Calculated properties

Ba7MnAl16O32 in P1 | r²SCAN | shear modulus G: 42 GPa | Young's modulus E: 109 GPa
TaNbO4 in Cmmm, (001) surface | r²SCAN | surface energy γ: 1.32 J m-2
silicon ditelluride in Fdd2, no. 43 | r2SCAN+rVV10 | shear modulus G: 11 GPa | Young's modulus E: 28 GPa
LN-type zinc metatitanate, ion: H, by: interstitial, directions: 3 | a learned potential (on structures that it relaxed and DFT didn't) | energy barrier for interstitial hydrogen migration in three dimensions from a machine-learned interatomic potential: 0.704 eV
niobium diphosphide in C2/m, no. 12, (20-1) facet | r²SCAN | work function φ: 5.08 eV
tetragonal silicon(IV) sulfide in I-42d, no. 122 | the study of doping limits (r2SCAN+rVV10, against HSE06's band edges) | E_F − E_V at the p-type doping limit: -0.24 eV
La3BiO6 in P21/m, (21-1) surface | r²SCAN | semilocal IP: 5.57 eV | semilocal EA: 2.35 eV
Ir3 Ni2 Sr1 in P6/mmm, no. 191, (21-31) facet, NM calculation | r²SCAN | surface energy γ: 2.00 J m-2
Ga1 N2 Zr4 in Cmcm, no. 63, (130) facet | r²SCAN | work function φ: 3.60 eV
Ba1 Cu2 O2 in I4_1/amd, no. 141 | PBEsol | formation energy from the elements: -1.37 eV/atom
Cd1 Cu2 S2 Se2 Si1 in C2, no. 5, (100) facet | r2SCAN+rVV10 | surface energy γ: 0.48 J m-2
rubidium ozonide in P2_1, no. 4 | HSE06 | computed electronic band gap: 3.03 eV
Cu1 K1 O1 in Cmcm, no. 63 | r²SCAN | computed electronic band gap: 1.35 eV
Lu2 O4 in C2/m, no. 12 | derived from the study of a defect (r2SCAN, against HSE06's band edges), and from the study of self-trapping (r2SCAN, with the carrier's self-interaction removed) | energy cost of replacing a hole with a proton: -0.42 eV
L21 Pd2ZrSn | r²SCAN | formation energy from the elements: -0.75 eV/atom
Hf1 N4 Zr3 in R-3m, no. 166 | r²SCAN | formation energy from the elements: -1.94 eV/atom
CsCl-type ScZn, elements: metals | r²SCAN | lowest antisite pair formation energy: 2.12 eV
La3NdGa4O12 in Pm | HSE06 (remark: 4f levels left out) | computed band gap including spin-orbit coupling: 5.47 eV
Cd1 Te5 Zn4 in P3m1, no. 156 | r2SCAN+rVV10 | density: 5.73 g/cc | decomposition energy (negative if stable): 18 meV/atom | atomisation energy per atom: 2.57 eV/atom
Pt17MoO36 in P-3m1 | optB86b-vdW (remark: the magnetic order is undecided) | maximum atomic magnetic moment μ_max: 0.98 μB | volume magnetization μ_0M: 0.04 T
Au1 Bi1 Na2 in Cmcm, no. 63 | r²SCAN | lowest antisite pair formation energy: 1.01 eV
Ba5In2Bi6 in Pbam | r2SCAN+rVV10 | formation energy from the elements: -0.93 eV/atom
B2 Cr1 Ta2 in P4/mbm, no. 127, (201) facet, NM calculation | r2SCAN+rVV10 | surface energy γ: 3.87 J m-2
Fe1 Ge1 Mn2 N1 in P4/mmm, no. 123 | r²SCAN | shear modulus G: 64 GPa | Young's modulus E: 162 GPa